orthorhombic CuSO₃F (space group Pbca, no. 61)
functional: HSE06+D3
net magnetization: 0.00 μ_B/atom

orthorhombic AgPtO₂ (space group Pmmm, no. 47)
functional: r²SCAN
net magnetization: 0.00 μ_B/atom